DFT results

| formula | space group | functional | volume [Å^3/atom] |
|---|---|---|---|
| Re₂Mo₂SeTe₇ | Pm | rVV10 | 26.0 |